RPBE run on cluster of 6 copper atoms on the molybdenum (110) surface with half a monolayer of oxygen ordered (2×1) in threefold hollow sites, putative global minimum, unreacted with the surface (remark: the same calculation in r2SCAN+rVV10 missed its lab check; a larger cell may hold a lower, longer shape; rests on an intact structure that is metastable against reacting with the surface) finished: fragmentation energy into adsorbed clusters of 4 and 2 atoms = 0.17 eV
RPBE run on a 6-atom Cu cluster on Ru(0001), with a full layer of H in fcc hollows, lowest form found, unreacted with the surface (remark: the same calculation in r2SCAN+rVV10 missed its lab check; rests on an intact structure that is metastable against reacting with the surface) finished: fragmentation energy into adsorbed clusters of 4 and 2 atoms = 0.68 eV
DFT (PBEsol) run on a 6-atom Ru cluster on monolayer WSe2, lowest form found, unreacted with the surface (remark: the same calculation in r2SCAN+rVV10 missed its lab check; rests on an intact structure that is metastable against reacting with the surface; its magnetic state differs between methods) finished: fragmentation energy into adsorbed clusters of 4 and 2 atoms = 4.14 eV
DFT (PBEsol) run on cluster of 6 Ru atoms on a single layer of 1T-HfS2, putative global minimum, unreacted with the surface (remark: the same calculation in r2SCAN+rVV10 missed its lab check; a much lower form may have been missed; a larger cell may hold a lower, longer shape; rests on an intact structure that is metastable against reacting with the surface; the flat form isn't level) finished: fragmentation energy into adsorbed clusters of 4 and 2 atoms = -0.04 eV
HSE06+D3(BJ)//r2SCAN+rVV10 run on 6-atom Ru nanocluster on the CH3-capped Si(111) surface, one CH3 per top Si atom, putative global minimum, unreacted with the surface (remark: the same calculation in r2SCAN+rVV10 missed its lab check; a much lower form may have been missed; rests on an intact structure that is metastable against reacting with the surface; the program warned about an electronic state) finished: fragmentation energy into adsorbed clusters of 4 and 2 atoms = 4.92 eV
HSE06+D3(BJ)//r2SCAN+rVV10 run on W_6 on clean α-MoO3(010), putative global minimum, unreacted with the surface (remark: the same calculation in r2SCAN+rVV10 missed its lab check; an atom lies within the surface; a larger cell may hold a lower, longer shape; rests on an intact structure that is metastable against reacting with the surface; the program warned about an electronic state) finished: fragmentation energy into adsorbed clusters of 4 and 2 atoms = -1.10 eV
DFT (PBEsol) run on 6-atom platinum cluster supported on bare β-Mo2N(001), putative global minimum, unreacted with the surface (remark: the same calculation in r2SCAN+rVV10 missed its lab check; rests on an intact structure that is metastable against reacting with the surface) finished: fragmentation energy into adsorbed clusters of 4 and 2 atoms = 1.84 eV, fragmentation energy into adsorbed clusters of 3 and 3 atoms = 1.02 eV
RPBE run on 6-atom Al cluster on θ-TaN(0001) with a full layer of NH in the sites of the next N, putative global minimum, unreacted with the surface (remark: the same calculation in r2SCAN+rVV10 missed its lab check; a lower flat form between the capping groups may have been missed; rests on an intact structure that is metastable against reacting with the surface; a cluster changed between flat and heaped in this method; the flat form may be barely stable, or a saddle; an idealized termination) finished: fragmentation energy into adsorbed clusters of 4 and 2 atoms = -0.03 eV
r2SCAN+rVV10 run on a 6-atom Ta cluster on Ir(111), lowest form found, unreacted with the surface (remark: this method missed its lab check; a larger cell may hold a lower, longer shape; rests on an intact structure that is metastable against reacting with the surface; the program warned about an electronic state) finished: fragmentation energy into adsorbed clusters of 4 and 2 atoms = 0.30 eV
rev-vdW-DF2 run on Ru_6 cluster on monolayer MoSe2, putative global minimum, unreacted with the surface (remark: the same calculation in r2SCAN+rVV10 missed its lab check; rests on an intact structure that is metastable against reacting with the surface; its magnetic state differs between methods) finished: fragmentation energy into adsorbed clusters of 4 and 2 atoms = 3.59 eV
r2SCAN+rVV10 run on 6-atom Cu cluster on α-cristobalite SiO2(101) at 4.9 Cl nm⁻², putative global minimum, unreacted with the surface (remark: this method missed its lab check; rests on an intact structure that is metastable against reacting with the surface) finished: fragmentation energy into adsorbed clusters of 4 and 2 atoms = 2.27 eV
r2SCAN+rVV10 run on 6-atom Ru cluster on bare CoSi2(111), ending in a Si-Co-Si trilayer, putative global minimum, unreacted with the surface (remark: this method missed its lab check; rests on an intact structure that is metastable against reacting with the surface; the flat form isn't level) finished: fragmentation energy into adsorbed clusters of 4 and 2 atoms = -0.57 eV, fragmentation energy into adsorbed clusters of 3 and 3 atoms = -0.57 eV
HSE06+D3(BJ)//r2SCAN+rVV10 run on Ru_6 cluster on monolayer WS2, putative global minimum, unreacted with the surface (remark: the same calculation in r2SCAN+rVV10 missed its lab check; rests on an intact structure that is metastable against reacting with the surface; its magnetic state differs between methods) finished: fragmentation energy into adsorbed clusters of 4 and 2 atoms = 3.17 eV
r2SCAN+rVV10 run on Bi cluster with 6 atoms on W(110), putative global minimum, unreacted with the surface (remark: this method missed its lab check; a larger cell may hold a lower, longer shape) finished: fragmentation energy into adsorbed clusters of 4 and 2 atoms = 0.33 eV
DFT (PBEsol) run on Ir_6 cluster on monolayer MoS2, putative global minimum, unreacted with the surface (remark: the same calculation in r2SCAN+rVV10 missed its lab check; rests on an intact structure that is metastable against reacting with the surface) finished: fragmentation energy into adsorbed clusters of 4 and 2 atoms = 2.58 eV, fragmentation energy into adsorbed clusters of 3 and 3 atoms = 3.17 eV
HSE06+D3(BJ)//r2SCAN+rVV10 run on adsorbed tungsten cluster of 6 atoms on clean GaN(10-10), putative global minimum, unreacted with the surface (remark: the same calculation in r2SCAN+rVV10 missed its lab check; a larger cell may hold a lower, longer shape; rests on an intact structure that is metastable against reacting with the surface; the flat form isn't level) finished: fragmentation energy into adsorbed clusters of 4 and 2 atoms = 3.20 eV
RPBE run on Mo cluster with 6 atoms on Rh(111), putative global minimum, unreacted with the surface (remark: the same calculation in r2SCAN+rVV10 missed its lab check; rests on an intact structure that is metastable against reacting with the surface) finished: fragmentation energy into adsorbed clusters of 4 and 2 atoms = 0.98 eV